Calculated properties

ordered Zr$_{0.5}$Ti$_{0.5}$Zn$_2$ in F$\bar{4}$3m, No. 216, neutral point defect V$_\text{Zn}$, 24-site supercell, all Δμ = 0 relative to the elemental phases | SevenNet-l3i5 (machine-learned potential) | energy of formation: 1.32 eV
ordered CdSnAs$_{0.5}$Sb$_{1.5}$ in C2, No. 5, neutral point defect As$_\text{Sn}$, 32-site supercell, all Δμ = 0 relative to the elemental phases | SG4 (remark: doubtful: it includes the strain energy of another functional's geometry) | energy of formation: 0.95 eV
In4Al3P6As in R3m, neutral In vacancy (site 2 of 4), 42-atom cell, from the pure elements | PBEsol+D3(BJ) (remark: doubtful: it includes the strain energy of another functional's geometry) | energy of formation: 4.32 eV
CoFe$_6$ in R$\bar{3}$m, No. 166, neutral point defect V$_\text{Fe}$ (next to 8 Fe), 28-atom cell, Co-rich growth conditions | HSE06 (remark: doubtful: it includes the strain energy of another functional's geometry) | energy of formation: 0.63 eV
AlZr$_4$C$_2$Sb in P$\bar{6}$m2, No. 187, neutral point defect V$_\text{C}$, 32-site supercell, all Δμ = 0 relative to the elemental phases | PET-MAD-S 1.6 (machine-learned potential) | energy of formation: 3.32 eV
In3GaAl3P7 in Cm, neutral P vacancy (site 3 of 7), 42-atom cell, from the pure elements | SOGGA (remark: doubtful: it includes the strain energy of another functional's geometry) | energy of formation: 3.71 eV
Sc2IrCo3 in R-3m, neutral Sc-on-Ir antisite, 24-atom cell, from the pure elements | PET-OMat-S (machine-learned potential) | energy of formation: 2.30 eV
GaFe$_4$Ge$_3$ in R3, No. 146, neutral point defect V$_\text{Fe}$ (next to 6 Fe, 2 Ga and 5 Ge), 32-site supercell, all Δμ = 0 relative to the elemental phases | PBEsol | energy of formation: 0.83 eV